Simulation summary

Sc₂V₅Co₆Sn₂Sb₅(001) in I4̄m2
functional: r2SCAN
electron work function: 3.04 eV

Ni₃MnFe₂O₈(121) in Imma
functional: r2SCAN+U
surface energy: 1.68 J m⁻²

BeCrO₃ in Pmn2₁, compare: mixture
functional: RPBE against the same mixture relaxed again
RPBE energy relative to the mixture of competing phases: 32 meV/atom

BaFe₆O₁₀ in Fm3̄
functional: r2SCAN+U
calculated density: 3.65 g/cc

Ni₁₁Ir in P4/mmm
functional: r2SCAN
compression modulus: 226 GPa

NbCo₃P₂ in Pm
functional: r2SCAN+rVV10
cell volume per atom: 11.6 Å³/atom

Sr2LaScO5 in C2
functional: r2SCAN
calculated density: 5.27 g/cc
E_hull (compound itself excluded from the hull): 48 meV/atom
E_coh per atom: 6.26 eV/atom

CuRuO₃ in Im3̄
functional: r2SCAN+U
calculated density: 7.00 g/cc
E_hull (compound itself excluded from the hull): 89 meV/atom
density of states at the Fermi level: 0.26 per eV per atom

Ti₃NbGe₂ in P6₃/mcm
functional: r2SCAN
cell volume per atom: 16.2 Å³/atom

CaTcO₃ in Pnma
functional: r2SCAN
maximum altermagnetic spin splitting: 0.20 eV
mean altermagnetic band splitting: 0.025 eV
stabilization energy of the best altermagnetic state over the best non-altermagnetic state: 26.4 meV per magnetic atom

Mn3SiO8 in Immm
functional: r2SCAN+U
compression modulus: 263 GPa

Zn3Fe4S9 in P1
functional: r2SCAN
cell volume per atom: 21.0 Å³/atom

PCl₅ in P4/nmm
functional: r2SCAN+rVV10
calculated density: 2.16 g/cc
E_hull (compound itself excluded from the hull): 31 meV/atom
E_coh per atom: 2.48 eV/atom
lab value: PCl5 (P4/n): density 2.1 g/cm³ (298 K)

Y2SbO5 in P-1
functional: r2SCAN+rVV10
calculated density: 5.81 g/cc
E_hull (compound itself excluded from the hull): 37 meV/atom
E_coh per atom: 6.32 eV/atom

Cs₄BiB₃N₆ in Im3̄m
functional: r2SCAN
ΔEf: 0.02 eV/atom

MgGaAt₅ in P1̄
functional: r2SCAN+rVV10
theoretical band gap: 1.68 eV